First-principles data

compound & case & method & result \\
\hline
the first intermediate in the aqueous cleavage of the Si-N bond of Si(NHSiH3)2(OH)-NHSiH3 (a cluster model of silicon nitride) by HF with HCl & 3 further explicit waters, etchant at 1 mol/L, its parts already together, associative path; at this point: adduct & ωB97M-V/SMD//B3LYP-D4 & Si-N WBO (bond to leaving group) 0.69; IAO charge on the central Si atom 1.80 e; partial charge on the leaving nitrogen from intrinsic atomic orbital analysis -1.14 e; Wiberg bond index (WBI) for the new Si-F bond 0.47 \\
Si(NH$_{2}$)$_{3}$-N(CH$_{3}$)$_{2}$ cluster model of SiCN at the third transition state of silicon–nitrogen bond scission by OH⁻ in water & 3 further explicit waters, etchant at 1 mol/L, associative path; at this point: Si-N breaks & ωB97M-V/SMD//B3LYP-D4 & Si-N WBO (bond to leaving group) 0.18; IAO charge on the central Si atom 1.75 e; partial charge on the leaving nitrogen from intrinsic atomic orbital analysis -0.51 e \\
the second intermediate in the aqueous cleavage of the Si-N bond of Si(NH2)F2-N(SiH3)2 (a cluster model of silicon nitride) by HF with H3O⁺ & 3 further explicit waters, etchant at 1 mol/L, its parts already together, associative path; at this point: adduct & ωB97M-V/SMD//B3LYP-D4 & Si-N WBO (bond to leaving group) 0.65; IAO charge on the central Si atom 1.89 e; partial charge on the leaving nitrogen from intrinsic atomic orbital analysis -1.33 e; Wiberg bond index (WBI) for the new Si-O bond 0.37 \\
second reaction intermediate for cleavage of the Si–N bond in Si(NH$_{2}$)$_{2}$F-NHSiH$_{3}$ (silicon nitride cluster model) by OH⁻ in aqueous solution & 4 further explicit waters, etchant at 1 mol/L, associative path; at this point: adduct & ωB97M-V/SMD//B3LYP-D4 & Si-N WBO (bond to leaving group) 0.35; IAO charge on the central Si atom 1.79 e; partial charge on the leaving nitrogen from intrinsic atomic orbital analysis -0.95 e; Wiberg bond index (WBI) for the new Si-O bond 0.72 \\
the first transition state in the aqueous cleavage of the Si-N bond of Si(NHSiH3)F2-NHSiH3 (a cluster model of silicon nitride) by acid hydrolysis with H3O⁺ & 3 further explicit waters, etchant at 1 mol/L, associative path; at this point: Si-O forms & ωB97M-V/SMD//B3LYP-D4 & Si-N WBO (bond to leaving group) 0.61; IAO charge on the central Si atom 1.99 e; partial charge on the leaving nitrogen from intrinsic atomic orbital analysis -1.00 e; WBI(Si–O, forming) 0.06 \\
second intermediate in the aqueous cleavage of the Si-N bond of Si(NH2)2(OH)-NHSiH3 (a cluster model of silicon nitride) by water (helped by ethylenediamine) & 3 further explicit waters, etchant at 1 mol/L, associative path; at this point: adduct & ωB97M-V/SMD//B3LYP-D4 & Si-N WBO (bond to leaving group) 0.74; IAO charge on the central Si atom 1.76 e; partial charge on the leaving nitrogen from intrinsic atomic orbital analysis -1.18 e \\
the sixth transition state in the aqueous cleavage of the Si-N bond of Si(NH2)3-NHSiH3 (a cluster model of silicon nitride) by H2SO4 & 3 further explicit waters, etchant at 1 mol/L, its parts already together, associative path; at this point: H transfer & ωB97M-V/SMD//B3LYP-D4 & Si-N WBO (bond to leaving group) 0.47; IAO charge on the central Si atom 1.71 e; partial charge on the leaving nitrogen from intrinsic atomic orbital analysis -0.93 e \\
the second transition state in the aqueous cleavage of the Si-N bond of Si(OH)3-NH2 (a cluster model of silicon nitride) by F⁻ & 2 further explicit waters, etchant at 1 mol/L, associative path; at this point: H transfer & ωB97M-V/SMD//B3LYP-D4 & Si-N WBO (bond to leaving group) 0.54; IAO charge on the central Si atom 1.89 e; partial charge on the leaving nitrogen from intrinsic atomic orbital analysis -0.89 e \\
first intermediate of Si-N bond cleavage by HF in the silicon nitride cluster model Si(OH)$_{2}$F-NHSiH$_{3}$ in water & 3 further explicit waters, etchant at 1 mol/L, associative path; at this point: adduct & ωB97M-V/SMD//B3LYP-D4 & Si-N WBO (bond to leaving group) 0.77; IAO charge on the central Si atom 1.91 e; partial charge on the leaving nitrogen from intrinsic atomic orbital analysis -1.19 e \\
second intermediate in the aqueous cleavage of the Si-N bond of Si(NH2)F2-NHSiH3 (a cluster model of silicon nitride) by water & 3 further explicit waters, in pure water, associative path; at this point: adduct & ωB97M-V/SMD//B3LYP-D4 & Si-N WBO (bond to leaving group) 0.76; IAO charge on the central Si atom 1.87 e; partial charge on the leaving nitrogen from intrinsic atomic orbital analysis -1.19 e; Wiberg bond index (WBI) for the new Si-O bond 0.62 \\
third transition state in the aqueous cleavage of the Si-N bond of Si(SiH3)(NH2)2-NHSiH3 (a cluster model of silicon-rich nitride) by HF2⁻ & 3 further explicit waters, etchant at 1 mol/L, associative path; at this point: H transfer & ωB97M-V/SMD//B3LYP-D4 & Si-N WBO (bond to leaving group) 0.50; IAO charge on the central Si atom 1.51 e; partial charge on the leaving nitrogen from intrinsic atomic orbital analysis -1.03 e \\
sixth intermediate in the aqueous cleavage of the Si-N bond of Si(OSiH3)(NH2)2-NHSiH3 (a cluster model of silicon oxynitride) by water (helped by H3PO4) & 3 further explicit waters, etchant at 1 mol/L, associative path; at this point: adduct & ωB97M-V/SMD//B3LYP-D4 & Si-N WBO (bond to leaving group) 0.56; IAO charge on the central Si atom 1.81 e; partial charge on the leaving nitrogen from intrinsic atomic orbital analysis -0.98 e \\